Calculated properties

## FeCl3 in R-3c
r2SCAN+U+rVV10 results
formation energy per atom: -1.0 eV per atom
experiment: FeCl3 (R-3): formation enthalpy = -403.34 kJ/mol (298 K)

## Ta2WOs in No. 225
r2SCAN results
formation energy per atom: -0.4 eV per atom

## Ca2CuO3 in No. 63
r2SCAN results
formation energy per atom: -2.4 eV per atom

## LaAuZn in P63/mmc
r2SCAN results
formation energy per atom: -0.7 eV per atom